YGe2TaO8 (I-4m2) was studied in GAM, where its hole mass (harmonic mean over directions) equals 2.765 m_e.
Within PBEsol, ordered Zn<sub>0.5</sub>Cd<sub>0.5</sub>N<sub>6</sub> (P1, triclinic) is found to have a hole mass (harmonic mean over directions) of 2.926 m_e, a shear modulus (Hill average) of 5.61 GPa, a Young's modulus (Hill average) of 14.92 GPa, a highest zone-centre vibration of the computed cell of 2211 cm⁻¹, a Poisson's ratio (Hill average) of 0.331 and a longitudinal speed of sound in a polycrystal of 2.868 km/s.
InTl<sub>2</sub>K<sub>3</sub>O<sub>6</sub> (C2/m, monoclinic) was studied in PBEsol (remark: doubtful), where its hole mass (harmonic mean over directions) equals 1.174 m_e.
PbThCs<sub>2</sub>SeS<sub>3</sub> (Pm, monoclinic) was studied in HSE06 (remark: doubtful), where its hole mass (harmonic mean over directions) equals 0.513 m_e.